DFT results

geikielite (MgTiO3) (R-3), yttrium-for-titanium substitution (Y_Ti), 1 in 8 / r2SCAN / total spin magnetic moment of the cell 1 μ_B / maximum site-projected spin moment 0.125 μ_B
Pb2SO4F2 (001) (C2/c), 16.4 Å film / MACE-MPA-0 (machine-learned potential) / surface energy γ 0.3 J/m²